Computed values

We ran PBEsol+D3 on the copper silver chloride Cu3AgCl4 (I-42m, #121) and found that its theoretical band gap is 0.79 eV.
When Hf3RuCN3 (Pm-3m, #221) is calculated with DFT-HSE06, the theoretical band gap is 0.00 eV.
When the scandium palladium phosphide ScPdP (F-43m, #216) is calculated with PBEsol+DMFT, the theoretical band gap is 0.54 eV.
We ran DFT (LDA) on the lead strontium sulfide Pb2SrS3 (P-3m1, #164) and found that its theoretical band gap is 1.03 eV.
We ran DFT-PBEsol on Y2ScAg (P4mm) (on the lattice of Y2ScZn) and found that its theoretical band gap is 0.00 eV.
When MgZnGeO4 (Imma, #74) (on the lattice of MgZnSnO4) is calculated with DD-r2SCANH+SOC, the theoretical band gap is 4.71 eV.
When Al4PAs2Sb (P-42m, #111) (+2.4% uniaxial strain along [110], other dimensions held) is calculated with DSH, the theoretical band gap is 1.25 eV.
We ran DFT-PBEsol on CsHg2 intermetallic (Imma, #74) and found that its theoretical band gap is 0.00 eV.
When Sr3PtO4 (I4/mmm) is calculated with RS-DDH, the theoretical band gap is 3.76 eV.
We ran DFT-HSE06 on the lead zinc tin telluride Pb4Zn2SnTe7 (R3m, #160) and found that its theoretical band gap is 0.00 eV.
We ran DFT-HSE06 on the magnesium zinc telluride MgZnTe2 (P-4m2, #115) (+1% biaxial strain in the (100) plane) and found that its theoretical band gap is 2.38 eV.
When Mg2Ir2Al intermetallic (Immm, #71) is calculated with DFT-PBEsol, the theoretical band gap is 0.00 eV.